First-principles data

| crystal | symmetry | system | functional | remark | result |
|---|---|---|---|---|---|
| gas-phase dissociative ionization e⁻ + Ti(NMe2)3(SMe) → Ti(NMe2)3⁺ + SMe + 2 e⁻ | - | - | B2GP-PLYP-D3(BJ)//ωB97X-D3(BJ) | not checked against measurements | thermochemical threshold at 0 K 8.96 eV |
| reaction Rh(CH2CHCH2)(CO)2* → Rh(CO)2* + CH2CHCH2* on Si-terminated MnP-type RhSi(011) (axes b < a < c) precovered with 3.8 N(CH3)2 per nm² | - | 1.58 nm² surface supercell | harmonic transition-state theory on RPBE//rev-vdW-DF2 | the saddle is mainly another motion than the bond's breaking; may be too fast, as any rise to the separated fragments isn't counted | log10 γ (reaction probability per gas-phase collision with the surface, no blocking by the layer, 300 °C) -18.3 |
| a-Al2O3/β-Ga2O3(-201) | - | O atom (bonded to 1 H at 0.99 Å and 2 Al at 1.79 to 1.83 Å; bonded to the added H; 3.7 Å into the amorphous Al2O3 from the interface) at interstitial H (charge +1; 4.5 Å into the amorphous Al2O3 from the interface) in a stack | r²SCAN ΔSCF on HSE06 geometries | atoms' shifts narrowly missed their lab check; one small model of the interface; the glass has partly ordered; includes a wider rearrangement of the stack | O 1s binding energy shift with respect to the same atom without the defect 1.42 eV |
| interstitial In atom in the vicinity of the a-Al2O3/a-InGaZn4O7 interface | - | distance to interface 2 = 0.7 Å, in a-InGaZn4O7, CN(O) = 5 at q = +3, CN(O) = 5 at q = +1 | HSE06 | one site in one model; one charge is only metastable; the glass itself may hold the carrier; includes a wider rearrangement of the stack; the defect moves or rebonds away from this site; not converged with the cell's size; this method missed its lab check; includes rebonding | optical (vertical) transition level ε_opt(+2→+3) with respect to the valence band maximum of amorphous InGaZn4O7 1.28 eV; relaxation energy after the vertical transition from charge +2 to +3 1.78 eV; 1D configuration coordinate offset ΔQ, charge states +3/+2 7.9 amu^½ Å |
| Ti-Al compound TiAl3 | I4/mmm, no. 139 | D0₂₂, ideal shear in the (001)[010] system, relaxed (other stresses zero) | RPBE | - | shear stress (true) at 21% applied shear strain 13.9 GPa; shear stress (true) at 22.8% applied shear strain 14.1 GPa; shear stress (true) at 23.2% applied shear strain 14.0 GPa; shear stress (true) at 23.6% applied shear strain 13.9 GPa; shear stress (true) at 24.1% applied shear strain 13.9 GPa |
| wurtzite CdSe, space group P6₃mc (No. 186), doped with Br at 1.39% of the Se sites (2.4×10^20 cm^-3) | - | periodic impurity array (q = 0), undoped r2SCAN+rVV10 latt. params., w/o SOC | r²SCAN | the same calculation in HSE06 missed its lab check | computed bandgap shift of the undoped host with the same number of added electrons and a uniform compensating background -0.007 eV; optical gap widening in a charged cell of the undoped host with as many extra electrons and a uniform positive background 0.900 eV; optical effective mass for the same electron doping modelled by a uniform neutralising background instead of dopants 0.260 mₑ; bare free-carrier plasmon energy of the impurity-free host with the same number of added electrons in jellium 1.14 eV |
| (10-10) face of beta-Si3N4 carrying 4.5 NH2 and 4.5 NH groups per square nanometer | - | etch step (*N)3Si(NH2) + HF(g) + H2O(g) → (*N)3SiF + H2O(g) + NH3(g) (HF replacing NH2, with H2O as the proton's relay), 1.32 nm² supercell | HSE06-D3(BJ)//r²SCAN+rVV10 with a ωB97M-V cluster correction | r2SCAN+rVV10 missed its lab check on barriers; a proton is already shared or passed in the adsorbed state | barrier height ΔE‡ above the adsorbed pre-reaction complex 0.82 eV |
| Ge(100)-(2×1), with one H on each dimer atom | - | etch step (*Ge)2Ge(OH)2 + H2O(g) + NH3(g) → (*Ge)Ge(OH)3 + *GeH + NH3(g) (H2O breaking the Ge-Ge back bond, with NH3 as the proton's relay; once the site has reacted with 1 H2O), 1.28 nm² cell | HSE06-D3(BJ)//r²SCAN+rVV10 with a ωB97M-V cluster correction | r2SCAN+rVV10 missed its lab check on barriers; a barrierless path may exist; a higher saddle may lie on the way; the saddle covers only a later part of the step; the saddle covers only part of the step | reverse barrier from the adsorbed products 1.09 eV |